Calculated properties

Th11O12Te10 (I4/mmm) was studied in r²SCAN+rVV10, where its volume equals 21 Å³ per atom.
K3LaIrO6 (R-3c, No. 167) was studied in r2SCAN meta-GGA, where its volume equals 17 Å³ per atom.
Within r²SCAN+rVV10, SrSnAs2 (I4/mcm, No. 140) is found to have a volume of 26 Å³ per atom.
LiY6Mg22 (R3m, No. 160) was studied in r2SCAN meta-GGA, where its volume equals 25 Å³ per atom.